First-principles data

ordered GeS<sub>0.25</sub>Se<sub>0.75</sub> in R-3m, #166; DFT-PBEsol; bulk modulus 68 GPa
CoMoZrHf in P4mm, #99; DFT (LDA) (remark: doubtful: it includes the strain energy of another functional's geometry); energy of formation -0.2 eV/atom